| formula | space group | case | method | remark | result |
|---|---|---|---|---|---|
| 4H-SiC | P63mc | Mg on Si's site next to a vacancy of Si, 4H polytype, charge +1, spin 3/2, on the quasi-cubic site of Si and the quasi-cubic site of Si, about C1 symmetry, nucleus: Mg with 4 C at 2.10 to 2.49 Å, part of the defect, 3.6 Å from the atom with the most spin | r2SCAN on HSE06 geometries | a state with opposed spins is lower; the ground state is unsure; the isotropic part lacks core polarization | ²⁵Mg isotropic hyperfine coupling constant 2.14 MHz; axial component b of the ²⁵Mg hyperfine tensor (A_∥ = A_iso + 2b) -0.96 MHz |
| hydroxylated m-HfO2 (001) surface, bridging OH density 7.6 nm⁻², following replacement of 5.7 OH nm⁻² by F | - | cell area 1.05 nm² | r2SCAN+rVV10 | - | total number of ruptured back bonds in the cell 0.0 |
| gaseous HfMeF2 | - | name: difluoro(methyl)hafnium | ωB97M-V without VV10//ωB97X-D3(BJ) | not checked against measurements | static isotropic electronic polarizability α_iso 9.20 Å^3 |
| intermediate local minimum on the potential energy surface for the gas-phase addition MoOCl3 + BH3 → MoH(BH2O)Cl3 | - | doublet, with both the old and the new bonds | PW6B95-D3(BJ)//ωB97X-D3(BJ) | not checked against measurements | ΔH_298 with respect to the isolated reactants -84.0 kJ/mol |
| Mo(CO)6* → Mo(CO)5* + CO* on Mo(110) with 9.1 CO/nm² preadsorbed | - | A = 1.75 nm² | RPBE//rev-vdW-DF2 | the reactant is unbound in this method, so this means little | forward barrier E_a,fwd, referenced to the adsorbed reactant 0.45 eV |
| free-standing Janus WSSe ML (2H) containing O at one Se site | - | - | r2SCAN+rVV10 | - | charge state with the lowest formation energy at midgap E_F 0.00 e |
| gas-phase formation of BBr2Cl and HBr from BBr3 and HCl by protonolysis | - | - | CCSD(T)//ωB97X-D3(BJ) | the same calculation in ωB97M-V missed its lab check on activation energies; its basis overbinds saddles with such heavy atoms, so the barrier is probably too low | ΔH‡(298 K) relative to separated reactants on the singlet surface 88.0 kJ/mol |
| gaseous WCl5(AsH3)⁻ | - | triplet, anion of: (arsine)pentachlorotungsten | ωB97X-D3(BJ) | - | net Hirshfeld charge on the W atom 0.27 e; lowest Cl Hirshfeld atomic charge -0.32 e; most positive Hirshfeld charge on a single Cl atom -0.28 e; Hirshfeld charge on the arsine ligand 0.16 e; W Hirshfeld spin population 1.50; minimum stockholder (Hirshfeld) spin population at an individual Cl atom 0.08 |